Simulation summary

| Compound | Space group | Functional | Energy of mixing from Rb4KNaAs2 and Cs4KNaAs2 in the P-6m2 structure [meV/atom] |
|---|---|---|---|
| As2 Cs1 K1 Na1 Rb3 | P3m1 | r²SCAN | 3.623 |
| As2 Cs3 K1 Na1 Rb1 | P3m1 | PBEsol | 3.051 |